Calculated properties

## bare RuAl(110), surface Ru atom (bonded to H, 6 Al and 4 Ru, and to S of the adsorbate; 0.1 Å above the adsorbate-free surface's top heavy atom; one of 2 alike) beside reacted H2S (split into S (on Al and Ru) and 2 × H (on Ru)), coverage 1.00 per nm²
r2SCAN ΔSCF on r2SCAN+rVV10 geometries results
remark: its lab check passed, but had no case like this; other products may be lower
core-level Ru 3d5/2 binding-energy shift (relative to the substrate's own line): 0.46 eV
initial-state part of the Ru 3d5/2 shift (relative to the substrate's own line): 0.50 eV
final-state (screening) part of the Ru 3d5/2 shift (relative to the substrate's own line): -0.04 eV